Computed values

1. SbO(AsO4) (P2_12_12_1): r²SCAN energy of formation -1.39 eV/atom
2. Cr3CP (Cmcm): r²SCAN energy of formation -0.24 eV/atom
3. Ca3LaNiTi2N6 (I4mm): r²SCAN energy of formation -1.39 eV/atom
4. Ni2GeSi (P2_1/m): r²SCAN energy of formation -0.36 eV/atom
5. tungsten triselenide (WSe3) (P2): r²SCAN+rVV10 energy of formation -0.41 eV/atom
6. BaLaSbO5 (Pnma): r²SCAN energy of formation -2.74 eV/atom
7. ScRh3O6 (Pc): r²SCAN energy of formation -1.61 eV/atom
8. Ta2Fe3Ga (R-3m): r²SCAN energy of formation -0.20 eV/atom
9. Zn2Sn2O5 (Cmcm), without spin polarization: r²SCAN+U+rVV10 energy of formation -1.66 eV/atom
10. BiIr2O7 (Pbcn): r²SCAN+rVV10 energy of formation -0.81 eV/atom
11. PrZn3WN5 (Pna2_1): r²SCAN energy of formation -0.57 eV/atom
12. SrMn7O8 (P3m1): r²SCAN+U energy of formation -2.06 eV/atom